BaSrLa2CoTe2O12 [R3] / PBEsol+SOC (remark: doubtful: it includes the strain energy of another functional's geometry) / energy relative to the composition-weighted average of Ba2La2CoTe2O12 and Sr2La2CoTe2O12 in their R-3 forms 2.263 meV per atom